First-principles data

Compound; Space group; System; Method; Remark; Result
CdZn2S3(11-20); R3m, #160; 3.9 Å thick layer; vdW-DF2; doubtful: it includes the strain energy of another functional's geometry; specific surface energy 0.35 J/m²
Sc3Pd12Sb; P4/mmm, #123; V_Pd^{0} (site 5 of 5), 32-atom supercell, elemental reference states; r2SCAN; -; formation enthalpy 1.31 eV
In3Al2SbAs4; Cm, #8; -; GW (G0W0 from r2SCAN); -; computed band-gap energy 1.05 eV
cubic perovskite LaAlO3; -; -; PBEsol; -; me* 0.54 mₑ
MgHf5N6(010); C2/m, #12; 4.7 Å thick layer; r2SCAN; -; "mean nearest-neighbour distance 2.190 Å; film thickness measured between the outermost atomic centers 3.081 Å; closest atom–atom distance 2.165 Å"
Nb4Mn3Fe; Pmmm, #47; V_Mn^{0} (site 1 of 2), calculated in a cell of 32 atoms; PBEsol; -; "electronic DOS in a window of about ±0.4 eV centered on the Fermi energy 0.715 states/eV per atom; electron spin polarization in an energy window around EF 16.73 %; total magnetization of the cell 1.893 μ_B; largest local magnetic moment (spin contribution) 0.966 μ_B"
FeCo2Ni5; Cmmm, #65; -; LDA; -; net magnetic moment μ 1.12 μB per atom
Lu2Si2O7; C2/m, #12; H_O (site 3 of 3), 1 out of 28; HSE06; -; substitution energy 6.90 eV
La5Pb2O12; C2/m, #12; -; HSE06; -; volume per atom 16.3 A^3/atom
HfSe2I2; P-1, #2; -; rev-vdW-DF2; -; volume per atom 31.5 A^3/atom
rutile RuO2; -; -; r2SCAN+rVV10; -; electronic DOS in a window of about ±0.4 eV centered on the Fermi energy 0.616 states/eV per atom
Hf2Ni3CuAl2(11-20); P3m1, #156; 6.1 Å thick layer; HSE06; -; electronic DOS in a window of about ±0.2 eV centered on the Fermi energy 0.590 states/eV per atom
BaLaCuS3(010); P2_1/m, #11; 4.1 Å thick layer; BEEF-vdW; doubtful: it includes the strain energy of another functional's geometry; specific surface energy 0.59 J/m²
Ca3SiO; Imma, #74; -; r2SCAN; -; me* 0.08 mₑ
marcasite-type NiSe2(100); -; 9.7 Å thick layer; HSE06; doubtful: it includes the strain energy of another functional's geometry; specific surface energy 0.66 J/m²
V2GaC; P63/mmc; Ni substituting for Ga, 1 in 8; PBEsol; -; electronic DOS in a window of about ±0.4 eV centered on the Fermi energy 0.574 states/eV per atom
MgZr2Pt(110); P4mm, #99; 7.0 Å thick layer; HSE06; -; electronic DOS in a window of about ±0.2 eV centered on the Fermi energy 0.631 states/eV per atom
MnSb2O6; P-31m; Bi substituting for Sb, 16.7% Bi; GAM; -; "total magnetization of the cell 15 μ_B; largest local magnetic moment (spin contribution) 4.613 μ_B"
GdMn2Si2; I4/mmm, #139; -; r2SCAN; -; heat of formation -0.58 eV per atom
FePt2Ni6; C2/m, #12; -; r2SCAN; -; computed band-gap energy 0.00 eV
β′-AgCd(110); -; 9.4 Å thick layer; r2SCAN; -; "mean nearest-neighbour distance 2.913 Å; film thickness measured between the outermost atomic centers 7.572 Å; closest atom–atom distance 2.906 Å"
MgB(11-20); R-3m, #166; 7.8 Å thick layer; PBEsol; -; specific surface energy 1.71 J/m²
Ta3NbO10; P1, #1; V_O^{0} (site 8 of 10), calculated in a cell of 28 atoms; DD-RSH-CAM; -; "computed width of the largest electronic gap close to EF 3.006 eV; computed HOMO-LUMO energy gap ΔEHL 1.648 eV"
Ca3Ag2Zn; C2/m, #12; Li_Ag, 1 out of 8; HSE06; -; electronic DOS in a window of about ±0.4 eV centered on the Fermi energy 0.640 states/eV per atom